Calculated properties

compound  symmetry  system  functional  remark  result
monoclinic MgCd4ZnSe6 (magnesium cadmium zinc selenide)  Pm, no. 6  Sb replacing Se (Sb_Se) (site 2 of 6), 1 out of 12  LDA  doubtful  total magnetic moment per cell 0.445 μ_B; maximum local spin moment 0.096 μ_B
coesite (SiO2)  C2/c  B substituting for Si (site 2 of 2), 1 in 8  PBEsol  -  total magnetic moment per cell 1 μ_B; maximum local spin moment 0.204 μ_B
Ba2HfO4  I4/mmm  neutral Cu interstitial, 35-atom cell  PBEsol  doubtful: the moment doesn't fit the electron count, so bands are partly filled on this k-mesh  total magnetic moment per cell 0.598 μ_B; maximum local spin moment 0.022 μ_B
orthorhombic ordered MoS1.5Se0.5  Imm2, no. 44  Fe replacing Mo (Fe_Mo) (next to 2 S and 4 Se), 1 out of 8  r2SCAN+rVV10  -  total magnetic moment per cell 2 μ_B; maximum local spin moment 2.418 μ_B
hexagonal Rb3Cl2Br  P-6m2, no. 187  Se replacing Br (Se_Br), 1 out of 4  LDA  -  total magnetic moment per cell 1 μ_B; maximum local spin moment 0.880 μ_B
cubic ordered Ta0.5Nb0.5Co2  F-43m, no. 216  neutral Ta on the Co site (Ta_Co), 24-atom simulation cell  LAK  doubtful  total magnetic moment per cell 26.51 μ_B
rhombohedral MnS (manganese sulfide)  R-3m, no. 166  Se replacing S (Se_S), 1 out of 14  PBE  -  total magnetic moment per cell 0.000 μ_B; maximum local spin moment 4.063 μ_B
trigonal ordered AlAs0.5P0.5  P3m1, no. 156  neutral Al vacancy defect (Vac_Al) (next to 1 As and 3 P), 32-atom simulation cell  LDA  doubtful  total magnetic moment per cell 1.094 μ_B
Mg3Zn3Se5O  R3  neutral Zn vacancy (site 1 of 3), 24-atom cell  PBEsol  doubtful: the moment doesn't fit the electron count, so bands are partly filled on this k-mesh  total magnetic moment per cell 1.486 μ_B; maximum local spin moment 0.277 μ_B
monoclinic CdMnO2 (cadmium manganese oxide)  C2/m, no. 12  neutral Mn vacancy defect (Vac_Mn), 32-atom simulation cell  PBE  doubtful: the moment doesn't fit the electron count, so bands are partly filled on this k-mesh  total magnetic moment per cell 5.62 μ_B; maximum local spin moment 4.217 μ_B
ZnTe  F-43m  neutral H interstitial, 32-atom cell  RPBE  doubtful  total magnetic moment per cell 0.282 μ_B; maximum local spin moment 0.113 μ_B
SrTiGeO5  P21/c  V substituting for Ge, 1 in 4  PBEsol  -  total magnetic moment per cell 1 μ_B; maximum local spin moment 0.417 μ_B
Cu2ScAlO4  P2/m  neutral Al vacancy, 32-atom cell  vdW-DF-C09  doubtful  total magnetic moment per cell 0.093 μ_B; maximum local spin moment 0.045 μ_B
orthorhombic Co3Al2GeO8  Imm2, no. 44  neutral O vacancy defect (Vac_O) (next to 2 Al and 2 Co), 28-atom simulation cell  r2SCAN  -  total magnetic moment per cell 5.978 μ_B; maximum local spin moment 2.496 μ_B
BiSb3Te6  -  I replacing Te (I_Te) (site 5 of 6) in a sheet, 1 out of 12  PBE+D3  doubtful  total magnetic moment per cell 0.165 μ_B; maximum local spin moment 0.024 μ_B
trigonal ordered W0.5Mo0.5Se2  P-3m1, no. 164  Br replacing Se (Br_Se) (site 2 of 4), 1 out of 24  PBE+D3(BJ)  doubtful  total magnetic moment per cell 0.250 μ_B; maximum local spin moment 0.068 μ_B